{"formula": "Al", "sg": "Fm-3m", "case": "Ru-N pair (Ru on Al's site and interstitial N), 108-site supercell", "xc": "RPBE on rescaled r2SCAN geometries", "remark": "not checked against measurements; may not be converged with the k-mesh", "E_bind for the most energetically favourable geometry found (positive if bound) [eV]": 0.022}
{"formula": "Ru in place of one Ta atom 3.7 Å below the N-terminated ε-TaN(10-11) surface", "xc": "rev-vdW-DF2", "vertical position of Ru above the clean surface's outermost atoms [Å]": -3.75, "Δr(Ru) relative to the lattice site [Å]": 0.60, "Ru–N NN distance [Å]": 2.08, "Ru–Ta NN distance [Å]": 2.65, "Ru Bader charge [e]": 0.48, "largest atomic displacement in the host lattice [Å]": 0.10}
{"formula": "(10-10) surface of AlN with one NH2 group bonded to each outermost aluminum and one hydrogen atom to each outermost nitrogen", "case": "band of the N-H stretch of weakly hydrogen-bonded NH bonded to Al and Hf (one mode per cell) at the reacting site before the step N-H* + N-Hf(NH2)3* → (N)2Hf(NH2)2* + NH3 (earlier: HfCl4 binds at N-H and loses Cl as HCl, then NH3 replaces the grafted group's Cl with NH2, releasing HCl (three times)), 0.9 nm² cell", "xc": "DFT-PBEsol", "remark": "another conformer than in r2SCAN+rVV10", "average length of the stretching bonds [Å]": 1.035}
{"formula": "amorphous mixed oxide of indium, gallium and zinc in the atomic proportions 2:1:2", "case": "Zn atom (bonded to 4 O; 2.43 Å from the defect) at interstitial H (charge -1; as a hydroxyl; nearest metals Zn at 2.4 Å, Zn at 2.5 Å, In at 2.7 Å, In at 2.9 Å and In at 3.0 Å)", "xc": "DFT (r2SCAN)", "remark": "such values missed their lab check; a learned potential made the glass; it may ionize in a larger cell; metals trap two of the electrons, and in HSE06 such forms are almost never as stable as charge +1; includes a lasting rearrangement of the glass", "zinc-67 quadrupolar coupling C_Q [MHz]": 18.0, "EFG asymmetry parameter η": 0.37}
{"formula": "gas-phase ligand-exchange reaction W(CH3)3Cl3 + Al(CH3)3 → W(CH3)4Cl2 + Al(CH3)2Cl", "xc": "PW6B95-D3(BJ)//ωB97X-D3(BJ)", "remark": "not checked against measurements", "ΔH_rxn at 298 K [kJ/mol]": -56.2}
{"formula": "breaking of the germanium–silicon bond of Ge(SiH3)3-SiH3, a cluster mimicking SiGe, by the F⁻ anion with the NH4⁺ cation in water", "case": "3 further explicit waters, etchant at 1 mol/L, its parts already together, direct path with no adduct", "xc": "ωB97M-V/C-PCM//B3LYP-D4", "remark": "this method missed its lab check; the change with temperature is unreliable; a lower path may exist; ωB97M-V's barriers for Ge and SiGe are far above those from measured etch rates", "log10 of the pseudo-first-order Eyring rate constant per bond in s⁻¹ at 80 °C and 1 mol/L preassociated etchant": -17.5}
{"formula": "fluorine-passivated wurtzite ZnO(10-10) with 11.9 fluorine atoms per nm²", "case": "ligand transfer F* + Al(CH3)3 → CH3* + AlF(CH3)2, which hands CH3 to a top Zn atom (originally bonded to 4 F and 1 O; already with 1 CH3 in place of as many F; already 4.5 Å from its original site), 1.34 nm² cell", "xc": "r2SCAN+rVV10", "remark": "this method missed its lab check on barriers; a higher saddle may lie on the way; a lower path may exist; a more strongly bound state lies off this path; the barrier may be largely the molecule's release from another site; the surface is metastable, as it has a lower form", "effective activation energy E_a,eff (largest uphill climb from any state to a later one, desorption included) [eV]": 1.52}
{"formula": "beta-trisilicon tetranitride", "case": "C-H pair (C_N–H_i), on the N site with 3 Si neighbours at a mean 1.74 Å, net spin 1 μB at charge -1 and 0 μB at charge -2, in a metastable form at charge -1", "xc": "hybrid DFT (HSE06)", "remark": "one charge is never the lowest (negative U); the pair isn't bound at some charges", "ΔQ in the one-dimensional configuration coordinate diagram (-1/-2) [amu^½ Å]": 1.56, "ΔR_max between charge states -1 and -2 [Å]": 0.99}
{"formula": "pristine Ti(0001)", "case": "surface Ti atom (bonded to 9 Ti, and to O of the adsorbate; level with the adsorbate-free surface's top heavy atom) beside reacted iPrOH (split into C3H7O (on Ti) and H (on Ti)), coverage 0.84 per nm²", "xc": "r2SCAN ΔSCF on r2SCAN+rVV10 geometries", "remark": "its lab check passed, but had no case like this; other products may be lower", "Ti 2p3/2 binding energy (referenced to the Fermi level, calibrated to one measured line) [eV]": 453.79, "Ti 2p3/2 BE shift from the substrate signal [eV]": 0.07, "Ti 2p3/2 CLS in the initial-state approximation, relative to the substrate peak [eV]": 0.19, "final-state term of ΔE_B(Ti 2p3/2) relative to the substrate peak [eV]": -0.12}
{"formula": "amorphous In-Ga mixed oxide with a molar In-to-Ga ratio of 2:1", "case": "In atom (with a share of the trapped electrons; neighbours O at 2.18, 2.24, 2.25 and 2.36 Å; nearest metal In at 3.08 Å; 1.6 Å from the defect) at an O vacancy holding one H (charge -1; as H on metal; the missing O was bonded to 2 In and 2 Ga; nearest metals In at 1.6 Å, In at 2.0 Å, Ga at 2.2 Å, Ga at 3.0 Å and Ga at 3.3 Å)", "xc": "LAK on r2SCAN geometries", "remark": "such values missed their lab check, which had only other elements; a learned potential made the glass; it may ionize in a larger cell; metals trap two of the electrons, and in HSE06 such forms are almost never as stable as charge +1; includes a lasting rearrangement of the glass", "C_Q (e²qQ/h) of ¹¹⁵In [MHz]": -171, "EFG asymmetry parameter η": 0.49}
{"formula": "reaction Sc(N(CH3)2)3(g) + 1/2 Si2H6(g) → ScSi(s) + 3 CH3NCH2(g) + 3 H2(g)", "xc": "optB88-vdW//rev-vdW-DF2", "remark": "this method missed its lab check, putting depositions too far uphill", "reaction energy without zero-point or thermal corrections [eV]": 2.72, "thermodynamic driving force as ΔG of reaction at 200 °C, each gas at 1 bar [eV]": -0.56, "thermodynamic driving force as ΔG of reaction at 300 °C, each gas at 1 bar [eV]": -1.14, "thermodynamic driving force as ΔG of reaction at 400 °C, each gas at 1 bar [eV]": -1.72}
{"formula": "an O dangling bond (backed by one Al) with Cl in place of the O near the interface of amorphous Al2O3 on monolayer WSe2", "case": "1.2 Å into the amorphous Al2O3 from interface 2", "xc": "HISS", "remark": "one site in one model; shallow levels aren't counted; includes a wider rearrangement of the stack", "most stable charge state from VBM to CBM of ML WSe2 [e]": 0.00}
{"formula": "amorphous In-Ga mixed oxide with a molar In-to-Ga ratio of 3:1", "case": "Ga atom (bonded to 4 O; 3.54 Å from the defect) at an O vacancy (charge +2; the missing O was bonded to 2 In and 1 Ga; nearest metals Ga at 2.1 Å, In at 2.5 Å, In at 2.7 Å, In at 3.1 Å and In at 3.2 Å)", "xc": "DFT (r2SCAN)", "remark": "not checked against measurements; a learned potential made the glass; without the cell's charged background, about 0.2 eV higher per unit of positive charge; with the core hole its sign may differ", "ΔE_B(Ga 1s, initial state) with respect to the pristine-film Ga average [eV]": 0.01, "Ga 1s BE shift (initial state only, same atom, defective minus pristine) [eV]": 0.08}
{"formula": "Al_Si at the Σ3 (112)[1-10] STGB in fluorite-structured CoSi2", "case": "substituting for Si 2.1 Å from the boundary plane, one solute atom per 1.04 nm²", "xc": "DFT (r2SCAN)", "remark": "not checked against measurements", "segregation energy relative to a substitutional site in bulk CoSi2 (negative = favorable segregation) [eV]": -0.30}
{"formula": "β-gallium sesquioxide", "case": "Ca-for-Ga substitution (Ca_Ga), on the 4i site with 6 O neighbours at a mean 2.00 Å", "xc": "r2SCAN with HSE06 band edges", "remark": "this method missed its lab check", "highest stable charge q [e]": 1}
{"formula": "the reaction Al(EtCp)Cl* → AlCl* + (EtCp)* on Al/Ru-terminated RuAl(110)", "xc": "harmonic transition-state theory on r2SCAN+rVV10//rev-vdW-DF2", "remark": "the same calculation in rev-vdW-DF2 missed its lab check on barriers; an adsorbate's ring lies on the surface, and has nearly left its metal; the slab's lower magnetic state isn't used", "log₁₀ of the forward rate constant k_f (s⁻¹) at 200 °C": 11.7, "log₁₀ of the forward rate constant k_f (s⁻¹) at 300 °C": 11.9, "log₁₀ of the forward rate constant k_f (s⁻¹) at 400 °C": 12.0}
{"formula": "HfO2(001) (monoclinic, fluorinated, bridging F: 7.6 nm⁻²)", "case": "Hf atom (bonded to 4 N, and to O and F of the surface) of intact adsorbed Hf(NMe2)4, coverage 0.95 per nm²", "xc": "PBEsol ΔSCF on r2SCAN+rVV10 geometries", "remark": "its lab check passed, but had no case like this; one of several forms of this termination; the surface is metastable, as it has a lower form; less sure for a transition metal in a compound", "Hf 4f7/2 BE shift from the substrate signal [eV]": -0.90}
{"formula": "aqueous-phase hydrolysis of the Ga-As linkage by water in the Ga(OH)2(H2O)-AsH2 cluster representing GaAs", "case": "4 further explicit waters, in pure water, hydrolysis", "xc": "r2SCAN-D4/SMD//B3LYP-D4", "remark": "this method missed its lab check; includes the metal's uptake of water; the metal may hold too few waters", "relative Gibbs free energy of the intermediate at 25 °C (bond not yet cleaved, nothing new on the metal centre apart from water, separated reactants = 0) [kJ/mol]": 7.2}
{"formula": "the gas-phase ion-pair formation e⁻ + SiCpMe3 → SiMe3⁺ + Cp⁻ + e⁻", "xc": "CCSD(T)//ωB97X-D3(BJ)", "remark": "not checked against measurements", "0 K thermochemical limit for the reaction [eV]": 7.74}
{"formula": "pristine Rh(111)", "case": "ordered monolayer of the phosphonic acid C12H11O3P (R-PO(OH)2 → RPO3H* + ½ H2, R = biphenyl-4-yl), 4.02 molecules per nm², 2 per cell", "xc": "BEEF-vdW on rev-vdW-DF2 geometries", "remark": "this kind of calculation missed its lab check; such changes were mostly too negative", "work-function modification Δϕ due to the coating [eV]": -1.49}
{"formula": "antimony-doped c-SrTiO3 (Pm-3m) (Sb on 12.5% of Ti sites, 2.1×10²¹ Sb atoms per cm³)", "case": "periodic array of neutral dopants, at the undoped r2SCAN lattice, no spin-orbit coupling", "xc": "LAK on r2SCAN geometries", "remark": "the same calculation in HSE06 missed its lab check; forms that distort the whole host were lower", "computed change in E_g with doping (host-like valence edge to host-like conduction edge) [eV]": 0.394}
{"formula": "gas-phase ligand exchange Ru(CH3)Cp(CO)2 + Al(CH3)3 → Ru(CH3)2(CO)2 + Al(CH3)2Cp", "xc": "r2SCAN-D4//ωB97X-D3(BJ)", "remark": "not checked against measurements", "relative enthalpy ΔH of the singlet TS in step 1 of 2 at 298 K (separated reactants as zero) [kJ/mol]": 91.4}
{"formula": "inverse spinel dizinc stannate", "sg": "P4_122", "case": "Be-for-Zn substitution (Be_Zn), on the 4a site with 6 O neighbours at a mean 2.13 Å", "xc": "hybrid DFT (HSE06)", "nearest-neighbour Be–O distance, charge state +2 [Å]": 1.61, "Be displacement from the ideal lattice site, charge state +2 [Å]": 0.63, "nearest-neighbour Be–O distance, charge state +1 [Å]": 1.57, "Be displacement from the ideal lattice site, charge state +1 [Å]": 0.84, "nearest-neighbour Be–O distance, charge state 0 [Å]": 1.58, "Be displacement from the ideal lattice site, charge state 0 [Å]": 0.73}
{"formula": "corundum (aluminum(III) oxide)", "case": "C at an interstitial site (C_i), charge -2, no free-carrier scattering, averaged over directions", "xc": "HSE06 (partly with r2SCAN force constants) + T-matrix and Boltzmann transport", "remark": "the same calculation in r2SCAN missed its lab check on dopants that give free carriers; the defect's scattering is probably a little low", "defect concentration giving Δκ_L/κ_L,0 = −10% at room temperature [cm⁻³]": 2.2e+19, "defect concentration giving Δκ_L/κ_L,0 = −50% at room temperature [cm⁻³]": 3.2e+20}
{"formula": "the reaction Mo(NH3)(CO)5* → Mo(NH2)(CO)5* + H* on Mo/N-terminated β-Mo2N(001)", "xc": "harmonic transition-state theory on rev-vdW-DF2", "remark": "this method missed its lab check on barriers; only an estimate, as no saddle converged", "log₁₀ of the forward rate constant k_f (s⁻¹) at 200 °C": -9.4, "log₁₀ of the forward rate constant k_f (s⁻¹) at 300 °C": -5.4, "log₁₀ of the forward rate constant k_f (s⁻¹) at 400 °C": -2.7, "log10 of the reverse reaction rate per site in s⁻¹ at unit coverages and 300 °C": -4.4}
{"formula": "monoclinic zirconium(IV) oxide", "sg": "P2_1/c", "case": "Se-for-O substitution (Se_O), on the O site with 4 Zr neighbours at a mean 2.21 Å, net spin 1 μB at charge +5 and 0 μB at charge +4", "xc": "HISS", "remark": "it has rearranged away from the named sites; one charge is never the lowest (negative U); an unsure charge correction", "ΔQ in the one-dimensional configuration coordinate diagram (+5/+4) [amu^½ Å]": 2.42, "ΔR_max between charge states +5 and +4 [Å]": 0.17}
{"formula": "amorphous mixed oxide of indium, gallium and zinc in the atomic proportions 1:1:4", "case": "O atom (bonded to 2 In and 2 Zn at 1.97 to 2.27 Å), defect-free, quenched sample 6", "xc": "DFT (r2SCAN)", "remark": "such values missed their lab check; a learned potential made the glass", "oxygen-17 quadrupolar coupling C_Q [MHz]": -2.27, "EFG asymmetry parameter η": 0.34}
{"formula": "(1,3-cyclohexadiene)(methylcyclopentadienyl)iridium adsorbed on bare Cu(111)", "case": "coverage 0.67 per nm², intact", "xc": "r2SCAN+rVV10", "remark": "partly dissociated, with a bond stretched by over 18%", "deformation energy of the surface [eV]": 0.22, "distortion energy of the adsorbate, E_dist,ads [eV]": 3.96, "adsorbate-surface interaction energy relative to the deformed fragments [eV]": -5.42, "ΔE_c,nl on adsorption (nonlocal dispersion term) [eV]": -1.06}
{"formula": "selenium-doped c-BN (F-43m) (Se on 3.12% of N sites, 2.7×10²¹ Se atoms per cm³)", "case": "periodic array of neutral dopants, at the undoped r2SCAN lattice, no spin-orbit coupling", "xc": "HSE06 on r2SCAN geometries", "remark": "this method missed its lab check; the Fermi level is uncertain", "Fermi level relative to the valence band maximum [eV]": 5.980}
{"formula": "4H-carborundum", "case": "vanadium-for-Si substitution, 4H polytype, charge 0, spin 1/2, on the quasi-cubic site of Si, about Cs symmetry", "xc": "DD-PBE0 on HSE06 geometries", "combined contribution of all carbon atoms to the net spin magnetisation [electrons]": -0.05, "combined contribution of all silicon atoms to the net spin magnetisation [electrons]": 0.07, "combined contribution of all vanadium atoms to the net spin magnetisation [electrons]": 0.98}
{"formula": "H_i defect in amorphous In-Si oxide, cation ratio In:Si = 14:1", "case": "mean over sites", "xc": "r2SCAN + transition-state theory", "remark": "a learned potential made the glass; not checked against measurements", "log10 of the intersite proton jump rate in Hz at 100 °C, lowest-barrier hop between O sites, charge state +1": 6.3, "log10 of the intersite proton jump rate in Hz at 250 °C, lowest-barrier hop between O sites, charge state +1": 8.2, "log10 of the intersite proton jump rate in Hz at 400 °C, lowest-barrier hop between O sites, charge state +1": 9.2}
{"formula": "zinc-blende gallium monoarsenide", "case": "C-Se pair (C_As–Se_As), charge 0, Cs symmetry, local vibrational mode: the 3rd highest of 3, mainly a stretch of Ga-C", "xc": "PBEsol at r2SCAN's lattice", "harmonic wavenumber for a supercell of 64 lattice sites with single-k-point sampling [cm⁻¹]": 536}